compound; space group; case; method; remark; γ_surf [J/m2]
LuSeO₃F; #11; (010) facet, 6.9 Å slab; PET-OMat-S (machine-learned potential); -; 0.4
HfCrRuAl; #216; (110) facet, 15.4 Å slab; AM05; doubtful: it includes the strain energy of another functional's geometry; 2.6
La₃Rh₂CuIn₃; #189; (101̄0) facet, 6.5 Å slab; DFT-r2SCAN; -; 1.1
Zr₃SnN; #63; (100) facet, 5.1 Å slab; DFT-PBEsol; -; 2.1
Zr₄RuRh; #123; (110) facet, 9.3 Å slab; DFT-r2SCAN; -; 1.8
PtCuAl₄; #12; (100) facet, 13.4 Å slab; DFT-r2SCAN; -; 1.4
ScTiN; #62; (100) facet, 10.6 Å slab; DFT (LDA); doubtful: it includes the strain energy of another functional's geometry; 2.1
CdGaNO; #29; (010) facet, 13.8 Å slab; DFT (LDA); doubtful: it includes the strain energy of another functional's geometry; 1.1